## a-InGaZnO (In:Ga:Zn = 1:3:6), 84 O atoms, quenched, defect-free, sample ID 8
r²SCAN results
remark: not checked against measurements; a learned potential made the glass
mean initial-state O 1s binding-energy shift (of the 4 bonded to 1 In and 2 Zn, relative to the mean of all): -0.54 eV
mean initial-state O 1s binding-energy shift (of the 7 bonded to 1 In and 3 Zn, relative to the mean of all): -0.08 eV
mean initial-state O 1s binding-energy shift (of the 3 bonded to 3 Zn, relative to the mean of all): -0.55 eV
mean initial-state O 1s binding-energy shift (of the 6 bonded to 4 Zn, relative to the mean of all): 0.12 eV

## reduced-density amorphous InGaZnO$_{4}$ (ρ = 5.53 g cm⁻³), 11 O atoms (those within 4 Å of the defect) at an O vacancy (charge +2; the missing O was bonded to 1 In, 1 Ga and 2 Zn; nearest metals Zn at 1.5 Å, Ga at 2.3 Å, In at 2.4 Å, Ga at 3.2 Å and Zn at 3.3 Å)
r²SCAN results
remark: not checked against measurements; a learned potential made the glass; without the cell's charged background, about 0.2 eV higher per unit of positive charge
mean initial-state O 1s binding-energy shift (relative to the same atoms without the defect): 0.13 eV

## amorphous indium gallium oxide with an atomic In:Ga ratio of 2:1, 18 O atoms (those within 4 Å of the defect) at an O vacancy holding two H (charge 0; as two H on metals; the missing O was bonded to 4 In; nearest metals In at 2.2 Å, In at 2.2 Å, In at 2.3 Å, In at 2.4 Å and Ga at 3.7 Å)
r²SCAN results
remark: not checked against measurements; a learned potential made the glass
mean initial-state O 1s binding-energy shift (relative to the same atoms without the defect): 0.02 eV

## a-InGaZnO (In:Ga:Zn = 2:1:2), 17 O atoms (those within 4 Å of the defect) at an O vacancy with one H 3.5 Å away (charge -1; as H on metal; the missing O was bonded to 2 In and 1 Zn; the metals nearest to the vacant site are In at 1.6 Å, Zn at 1.7 Å, Zn at 1.8 Å, In at 3.6 Å and Zn at 4.0 Å)
r²SCAN results
remark: not checked against measurements; a learned potential made the glass; metals trap two of the electrons, and in HSE06 such forms are almost never as stable as charge +1; without the cell's charged background, about 0.2 eV higher per unit of positive charge
mean initial-state O 1s binding-energy shift (relative to the same atoms without the defect): -0.07 eV

## amorphous In-Ga-Zn oxide (In:Ga:Zn = 5:1:6), 14 O atoms (those within 4 Å of the defect) at an O vacancy holding one H (charge -1; as H on metal; the missing O was bonded to 1 In, 1 Ga and 2 Zn; nearest metals Ga at 1.5 Å, Zn at 1.9 Å, In at 2.0 Å, Zn at 2.7 Å and Zn at 2.8 Å)
r²SCAN results
remark: not checked against measurements; a learned potential made the glass; it may ionize in a larger cell; metals trap two of the electrons, and in HSE06 such forms are almost never as stable as charge +1; without the cell's charged background, about 0.2 eV higher per unit of positive charge
mean initial-state O 1s binding-energy shift (relative to the same atoms without the defect): -0.03 eV

## a-InGaZnO (In:Ga:Zn = 2:1:1), 11 O atoms (those within 4 Å of the defect) at an O vacancy (charge +2; the missing O was bonded to 1 In, 2 Ga and 1 Zn; nearest metals Ga at 2.1 Å, Ga at 2.3 Å, In at 2.7 Å, Ga at 3.0 Å and Zn at 3.0 Å)
r²SCAN results
remark: not checked against measurements; a learned potential made the glass; includes a lasting rearrangement of the glass; without the cell's charged background, about 0.2 eV higher per unit of positive charge
mean initial-state O 1s binding-energy shift (relative to the same atoms without the defect): 0.12 eV

## amorphous indium zinc oxide with an atomic In:Zn ratio of 5:1, 13 O atoms (those within 4 Å of the defect) at an O vacancy (charge +2; the missing O was bonded to 3 In; nearest metals In at 2.1 Å, In at 2.1 Å, In at 2.7 Å, Zn at 3.0 Å and In at 3.8 Å)
r²SCAN results
remark: not checked against measurements; a learned potential made the glass; without the cell's charged background, about 0.2 eV higher per unit of positive charge
mean initial-state O 1s binding-energy shift (relative to the same atoms without the defect): 0.17 eV

## a-InGaZnO (In:Ga:Zn = 4:1:1), 9 non-hydroxyl O atoms (those within 4 Å of the defect) at interstitial H (charge +1; as a hydroxyl; nearest metals Zn at 2.3 Å, Ga at 2.5 Å, In at 2.6 Å, In at 3.4 Å and In at 3.4 Å)
r²SCAN results
remark: not checked against measurements; a learned potential made the glass; includes a lasting rearrangement of the glass; without the cell's charged background, about 0.2 eV higher per unit of positive charge
mean initial-state O 1s binding-energy shift (relative to the same atoms without the defect): -0.12 eV

## a-InGaZnO (In:Ga:Zn = 2:3:1), 10 O atoms (those within 4 Å of the defect) at an O vacancy (charge +2; the missing O was bonded to 2 In and 1 Ga; nearest metals In at 1.7 Å, Ga at 2.1 Å, In at 2.5 Å, Ga at 2.8 Å and Zn at 3.0 Å)
r²SCAN results
remark: not checked against measurements; a learned potential made the glass; includes a lasting rearrangement of the glass; without the cell's charged background, about 0.2 eV higher per unit of positive charge
mean initial-state O 1s binding-energy shift (relative to the same atoms without the defect): 0.34 eV

## amorphous gallium zinc oxide with an atomic Ga:Zn ratio of 5:1, 16 O atoms (those within 4 Å of the defect) at an O vacancy holding two H (charge 0; as two H on metals; the missing O was bonded to 3 Ga; nearest metals Ga at 1.9 Å, Ga at 2.1 Å, Ga at 2.6 Å, Ga at 3.0 Å and Ga at 3.4 Å)
r²SCAN results
remark: not checked against measurements; a learned potential made the glass
mean initial-state O 1s binding-energy shift (relative to the same atoms without the defect): 0.01 eV

## a-InGaZnO (In:Ga:Zn = 10:1:1), 11 non-hydroxyl O atoms (those within 4 Å of the defect) at interstitial H (charge +1; as a hydroxyl; nearest metals Ga at 2.4 Å, In at 2.6 Å, In at 2.8 Å, In at 2.9 Å and Zn at 3.2 Å)
r²SCAN results
remark: not checked against measurements; a learned potential made the glass; includes a lasting rearrangement of the glass; without the cell's charged background, about 0.2 eV higher per unit of positive charge
mean initial-state O 1s binding-energy shift (relative to the same atoms without the defect): 0.00 eV

## amorphous In-Zn oxide (In:Zn = 1:3), 11 O atoms (those within 4 Å of the defect) at interstitial H (charge -1; as H on metal; nearest metals Zn at 1.6 Å, In at 1.9 Å, Zn at 2.4 Å, Zn at 3.1 Å and Zn at 3.4 Å)
r²SCAN results
remark: not checked against measurements; a learned potential made the glass; usually not the lowest form at this charge; without the cell's charged background, about 0.2 eV higher per unit of positive charge
mean initial-state O 1s binding-energy shift (relative to the same atoms without the defect): 0.00 eV